{"compound": "C15 Mo2Zr", "space_group": "Fd-3m", "system": "neutral vacant Zr site, calculated in a cell of 24 atoms", "method": "r2SCAN", "D(E) averaged from about 0.4 eV below to about 0.4 eV above E_F [states/eV per atom]": 0.787}